Computed values

Q: What does r²SCAN and HSE06 give for Eu2Sn2O7 (Fd-3m)?
A: The high-frequency relative permittivity is 4.02, the ionic part of the relative permittivity is 9.84, the refractive index (RI) is 2.01, the refractive index anisotropy (Δn) is 0.000, the reflectance in the transparent region below the gap is 0.112 and the electronic polarizability is 17.4 Å³ per formula unit.

Q: What does r²SCAN+U give for Ca<sub>6</sub>Ni<sub>5</sub>O<sub>15</sub> (No. 4) (at 600 kelvin)?
A: The third-order force as a percentage of the second-order force for classical thermal displacements is 22, the 100 × τ<sub>4ph</sub>⁻¹/τ<sub>total</sub>⁻¹ for heat-carrying modes is 11 and the tunnelling contribution as a percentage of thermal conductivity is 44.

Q: What does r2SCAN meta-GGA give for Rh<sub>3</sub>Si<sub>2</sub>Y (No. 191) (remark: has imaginary modes; without LO-TO splitting)?
A: The highest Γ-point phonon frequency is 425 cm-1.

Task: estimate the r2SCAN meta-GGA result for AgLaNb<sub>2</sub>O<sub>7</sub> (No. 119) (remark: signs depend on the cell's orientation).
Answer: e<sub>15</sub> 0.62 C m⁻² and e<sub>31</sub> 0.20 C m⁻²

Task: estimate the r2SCAN meta-GGA result for VPd3 (Pm-3m).
Answer: average V vibrational frequency ω<sub>av</sub> 170 cm-1 and average Pd vibrational frequency ω<sub>av</sub> 142 cm-1

Task: estimate the r2SCAN meta-GGA result for ordered BeSiAs<sub>1.5</sub>P<sub>0.5</sub> (No. 5) (at 300 kelvin).
Answer: median mean free path Λ of thermal energy carriers 610 nm, median speed of heat-carrying phonons 3.5 km s⁻¹ and median phonon lifetime (heat-carrying modes) 160 ps

Task: estimate the r²SCAN + SOC result for MgP<sub>2</sub> (No. 96).
Answer: intrinsic electrical conductivity divided by the relaxation time at 900 K 0.00041 ×10¹⁸ per Ω m s

Q: What does r²SCAN+rVV10 give for ordered Mg<sub>0.5</sub>Cd<sub>0.5</sub>Te (No. 156)?
A: The specific heat at constant volume at 298 K is 0.244 kJ/(kg K).

Q: What does PBEsol on HSE06 bands give for n-type carriers in 2H-tin disulfide (No. 164) (remark: The power factor isn't converged with the carriers' mesh of wavevectors)?
A: The drift mobility μ<sub>a</sub> along a at T = 300 K is 67 cm² V⁻¹ s⁻¹ and the c-axis drift mobility (300 K) is 32 cm² V⁻¹ s⁻¹.

Q: What does r2SCAN meta-GGA give for As<sub>5</sub>La<sub>3</sub>Ti (No. 193) (remark: has imaginary modes)?
A: The lowest phonon frequency ω<sub>min</sub> (imaginary shown as negative) is -66 cm-1 and the phonon cutoff frequency is 292 cm-1.

Task: estimate the r2SCAN meta-GGA result for B<sub>2</sub>Ir<sub>3</sub>Th (No. 191) (remark: without LO-TO splitting).
Answer: highest Γ-point phonon frequency 582 cm-1

Q: What does r2SCAN meta-GGA give for Ge<sub>2</sub>O<sub>7</sub>Sr<sub>2</sub>Zn melilite?
A: The one-dimensional rms displacement of Sr atoms at 298 K is 0.099 Å, the one-dimensional rms displacement of Zn atoms at 298 K is 0.088 Å, the one-dimensional rms displacement of Ge atoms at 298 K is 0.077 Å and the one-dimensional rms displacement of O atoms at 298 K is 0.110 Å.

Task: estimate the r2SCAN meta-GGA result for GeNaNd<sub>3</sub>S<sub>7</sub> (No. 173) (remark: signs depend on the cell's orientation).
Answer: d14 coefficient -2.3 pC/N, d15 coefficient -4.9 pC/N, d31 coefficient -10.4 pC/N and d33 coefficient 23.0 pC/N

Task: estimate the HSE06 + SOC result for hole-type charge carriers in Ag<sub>2</sub>PdCl<sub>4</sub> (silver tetrachloropalladate) (No. 64).
Answer: maximum PF/τ at 300 K with a Seebeck coefficient of at least 100 μV/K in magnitude 15 ×10¹⁰ W/(m K² s)

Task: estimate the HSE06 + SOC result for n-type carriers in ordered Mg<sub>0.25</sub>Cd<sub>0.75</sub>Se (No. 215).
Answer: thermoelectric power at 900 K and a carrier density of 1e+18 cm⁻³ -394 μV K⁻¹, thermoelectric power at 900 K and a carrier density of 1e+19 cm⁻³ -205 μV K⁻¹ and thermoelectric power at 900 K and a carrier density of 1e+20 cm⁻³ -71 μV K⁻¹

Q: What does r2SCAN meta-GGA give for the Zn 2p core level of trirutile zinc tantalate (reference: zinc, in space group 194)?
A: The core-level-to-VBM binding energy difference is 1019.50 eV, the shift in binding energy is -2.30 eV, the initial-state CLS is -4.36 eV and the relaxation contribution to the binding energy shift is 2.06 eV.

Task: estimate the r²SCAN+rVV10 result for ReCl<sub>3</sub> (rhenium trichloride) (No. 166).
Answer: phonon cutoff frequency 399 cm-1, maximum ω<sub>LO</sub>(Γ) 399 cm-1, phonon band centre 208 cm-1, Debye temperature θ<sub>D</sub> from the average phonon frequency 399 K, largest phonon band gap 33 cm-1 and zero-point vibrational energy 38.7 meV atom⁻¹

Q: What does r²SCAN + SOC give for hole-type charge carriers in Ba<sub>5</sub>In<sub>4</sub>S<sub>7</sub>Te<sub>4</sub> (No. 44)?
A: The thermoelectric power at 900 K and a carrier density of 1e+18 cm⁻³ is 584 μV K⁻¹, the thermoelectric power at 900 K and a carrier density of 1e+19 cm⁻³ is 386 μV K⁻¹, the thermoelectric power at 900 K and a carrier density of 1e+20 cm⁻³ is 193 μV K⁻¹ and the thermoelectric power at 900 K and a carrier density of 1e+21 cm⁻³ is 56 μV K⁻¹.

Q: What does r²SCAN+rVV10 give for Mn<sub>2</sub>S<sub>6</sub>V (No. 12)?
A: The phonon contribution to the Helmholtz free energy (T = 50 K) is 45 meV atom⁻¹, the phonon contribution to the Helmholtz free energy (T = 100 K) is 43 meV atom⁻¹, the phonon contribution to the Helmholtz free energy (T = 200 K) is 31 meV atom⁻¹, the phonon contribution to the Helmholtz free energy (T = 298 K) is 9 meV atom⁻¹, the phonon contribution to the Helmholtz free energy (T = 600 K) is -97 meV atom⁻¹ and the phonon contribution to the Helmholtz free energy (T = 1000 K) is -296 meV atom⁻¹.

Q: What does r²SCAN+rVV10 give for Br<sub>5</sub>Hg<sub>2</sub>I<sub>4</sub>Tl<sub>5</sub> (No. 140)?
A: The average Tl vibrational frequency ω<sub>av</sub> is 39 cm-1, the average Hg vibrational frequency ω<sub>av</sub> is 60 cm-1, the average I vibrational frequency ω<sub>av</sub> is 68 cm-1 and the average Br vibrational frequency ω<sub>av</sub> is 86 cm-1.

Task: estimate the r²SCAN + SOC result for n-type carriers in ordered In<sub>1.5</sub>Al<sub>0.5</sub>O<sub>3</sub> (No. 148).
Answer: thermoelectric power at 600 K and a carrier density of 1e+18 cm⁻³ -405 μV K⁻¹, thermoelectric power at 600 K and a carrier density of 1e+19 cm⁻³ -215 μV K⁻¹ and thermoelectric power at 600 K and a carrier density of 1e+20 cm⁻³ -72 μV K⁻¹

Q: What does r2SCAN meta-GGA give for AlBCu<sub>2</sub>Se<sub>4</sub> (No. 82)?
A: The phonon contribution to the Helmholtz free energy (T = 50 K) is 41 meV atom⁻¹, the phonon contribution to the Helmholtz free energy (T = 100 K) is 37 meV atom⁻¹, the phonon contribution to the Helmholtz free energy (T = 200 K) is 20 meV atom⁻¹, the phonon contribution to the Helmholtz free energy (T = 298 K) is -6 meV atom⁻¹, the phonon contribution to the Helmholtz free energy (T = 600 K) is -129 meV atom⁻¹ and the phonon contribution to the Helmholtz free energy (T = 1000 K) is -350 meV atom⁻¹.

Task: estimate the r2SCAN meta-GGA result for AgRhSnS4 (Imma) (at 600 K).
Answer: frequency at 50% cumulative lattice thermal conductivity for 100 nm grains 49 cm-1 and frequency at 90% cumulative lattice thermal conductivity for 100 nm grains 197 cm-1

Q: What does HSE06 + SOC give for electrons in Sc2Ti2O7 (C2/m)?
A: The maximum power factor divided by relaxation time at 300 K is 15 ×10¹⁰ W/(m K² s), the maximum power factor divided by relaxation time at 600 K is 22 ×10¹⁰ W/(m K² s) and the maximum power factor divided by relaxation time at 900 K is 23 ×10¹⁰ W/(m K² s).